DFT results

* θ-aluminum(III) oxide in C2/m, fluorine-magnesium pair (F_O–Mg_Al), charge -1, spin 1/2, on the O site with 3 Al at a mean 1.83 Å and the Al site with 6 O at a mean 1.93 Å, about C1 symmetry, nucleus: O with 4 Al at 1.80 to 1.98 Å, 1.8 Å from the atom with the most spin: DD-PBE0 on HSE06 geometries (remark: this charge is never the stable one) isotropic ¹⁷O hyperfine coupling a -77.7 MHz, axial ¹⁷O hyperfine coupling b (A∥ = a + 2b) -5.40 MHz, quadrupole coupling eQVzz/h of ¹⁷O -0.41 MHz, net spin on the atom (in its Voronoi cell) 0.048 electrons